First-principles data

Sm2MnScO6 (space group P21/c), (010) surface, on: anion
functional: r²SCAN+U
H adsorption energy at an anion site: -0.80 eV

Ga₂Ba₃O₆ (space group #139)
functional: DFT (r2SCAN)
formation energy per atom: -2.54 eV/atom

Co₂PrB₂ (space group #139)
functional: DFT (r2SCAN)
remark: 4f moments left out
magnetic moment per atom: 0.00 Bohr magnetons per atom
experiment: saturation moment per atom = 0.6 μB

HfSi₂P₄ (space group #160)
functional: an optimally tuned hybrid (PBE-based)
SR exact-exchange weight from optimal tuning: 14.5 %
spread of the Wannier function used for tuning: 3.37 Å²

AuLa₅Te₄ (space group #87)
functional: r²SCAN+rVV10
theoretical energy gap: 0.00 eV

Sc₂S₃ (space group #70)
functional: the Wannier-Mott model (on r²SCAN's masses and permittivity)
remark: by the Wannier-Mott model
theoretical binding energy of the exciton associated with the optical gap: 0.06 eV

Ni₂TaTe₂ (space group #62)
functional: r²SCAN+rVV10
exfoliation energy normalised by in-plane area: 22.7 meV Å⁻²

PbTb₂O (space group #129), (001) face
functional: DFT (r2SCAN)
non-dissociative NH₃ adsorption energy with the r2SCAN functional: -0.96 eV

ZnBa₂TeF₄ (space group #6)
functional: hybrid DFT (HSE06)
theoretical direct band gap: 2.69 eV
theoretical electronic band gap Eg with SOC included: 2.52 eV

AlBe₃CuO₅ (space group #186), (202̄1) face
functional: DFT (r2SCAN)
remark: may be polar
specific surface energy: 1.53 J/m^2

Ti₃Mg₂N₂ (space group #164), (0001) face
functional: DFT (r2SCAN)
non-dissociative H₂O adsorption energy with the r2SCAN functional: -0.41 eV

GaTlNaKF₆ (space group #131), (101) face
functional: DFT (r2SCAN)
specific surface energy: 0.47 J/m^2